Calculated properties

## VCrFe10Pd4 [Cmmm]
GGA-PBEsol results
remark: doubtful
mean nearest-neighbour (NN) distance of vanadium for a coordination number of 12: 2.518 angstrom